Computed values

- NbSiO4 (space group C2, no. 5): r2SCAN+rVV10 heat of formation -2.9 eV atom⁻¹
- TiO2 (titanium(IV) oxide) (space group P3121, no. 152): r²SCAN heat of formation -3.2 eV atom⁻¹ [expt.: TiO2 (phase not stated): formation enthalpy -944.7 kJ/mol (298 K)]
- SrCa3Mn4O12 (space group Pmc21): r2SCAN+U heat of formation -2.5 eV atom⁻¹
- chalcopyrite CGSe: r²SCAN heat of formation -0.6 eV atom⁻¹ [expt.: formation enthalpy -316.6 kJ/mol]
- Cu2O(O2)(SeO3) (space group P-1, no. 2): r2SCAN+rVV10 heat of formation -0.6 eV atom⁻¹
- GaAsSe (space group Pbam): r²SCAN heat of formation -0.5 eV atom⁻¹
- GaSb3O6 (space group P21/c, no. 14): r2SCAN+rVV10 heat of formation -1.6 eV atom⁻¹
- Ca2ZrO4 (space group Cmmm, no. 65), spin-unpolarized: r²SCAN heat of formation -3.4 eV atom⁻¹
- FeScSe3 (space group P-1, no. 2): r2SCAN+rVV10 heat of formation -1.1 eV atom⁻¹
- Zr2Te3F2 (space group P-1, no. 2): r2SCAN+rVV10 heat of formation -2.1 eV atom⁻¹
- BaIn2RuO6 (space group R3): r²SCAN heat of formation -1.9 eV atom⁻¹
- MgScAlHfO6 (space group R3): r²SCAN heat of formation -3.5 eV atom⁻¹
- Cu2CoO2 (space group Cccm, no. 66): r2SCAN+U heat of formation -0.7 eV atom⁻¹
- FeTa2Te6 (space group C2/m): r2SCAN+rVV10 heat of formation -0.3 eV atom⁻¹
- V2GaC MAX phase: r²SCAN heat of formation -0.6 eV atom⁻¹
- AlHf3N5 (space group Pm): r²SCAN heat of formation -1.7 eV atom⁻¹
- Dy2MgS4 (space group Pbam, no. 55): r²SCAN heat of formation -2.1 eV atom⁻¹
- NbMoO2 (space group Cmc21, no. 36): r²SCAN heat of formation -2.0 eV atom⁻¹
- Bi2NiO5 (space group P-1): r2SCAN+U+rVV10 heat of formation -1.2 eV atom⁻¹
- Mg2FeRuO6 (space group R3, no. 146): r²SCAN heat of formation -2.0 eV atom⁻¹
- Zn4BeO5 (space group P21, no. 4): r²SCAN heat of formation -1.9 eV atom⁻¹
- BaFe2GeSe6 (space group P4/mbm, no. 127): r²SCAN heat of formation -0.6 eV atom⁻¹
- ScSb3S6 (space group P21/m): r²SCAN heat of formation -0.7 eV atom⁻¹
- Mo4C (space group P21/c, no. 14): r²SCAN heat of formation 0.0 eV atom⁻¹
- MgScNb2N5 (space group Cm, no. 8): r²SCAN heat of formation -1.3 eV atom⁻¹
- WMo2N6 (space group Pm): r²SCAN heat of formation -0.4 eV atom⁻¹
- Th2HfO6 (space group P-3m1, no. 164): r²SCAN heat of formation -4.0 eV atom⁻¹
- Hf3V8Mn (space group P-4m2): PBEsol heat of formation 0.1 eV atom⁻¹
- FeRu3Al2 (space group P4/mmm, no. 123): r²SCAN heat of formation -0.5 eV atom⁻¹
- MnGa2Si3 (space group P21/c, no. 14): r²SCAN heat of formation 0.0 eV atom⁻¹
- CuAlSnGeAs4 (space group I-4, no. 82), spin-unpolarized: r²SCAN heat of formation -0.2 eV atom⁻¹
- La2VTe5 (space group Pbam): r2SCAN+rVV10 heat of formation -1.3 eV atom⁻¹